According to DD-RSH-CAM, Hf_Ti in anatase titanium dioxide (remark: a further charge may be stable) has a stable dopant charge state q (the only one) of 0.00 e.

According to HSE06, B_Ga in Ga7AlAs8 in F-43m (alloy with ordered site occupancy, 4a crystallographic site with 4 adjacent arsenic atoms, 2.46 Å away on average) has a stable dopant charge state q (the only one) of 0.00 e.

At the DD-RSH-CAM level, Sc_Ga in gallium phosphide shows a stable dopant charge state q (the only one) of 0.00 e.

According to HSE06, Gd_Al in GaAlSb2 in P-4m2 (chemically ordered alloy) has a stable dopant charge state q (the only one) of 0.00 e.

According to DD-RSH-CAM, B on Al's site in Al4Sb3As in P-43m (an ordered alloy) has a stable dopant charge state q (the only one) of 0.00 e.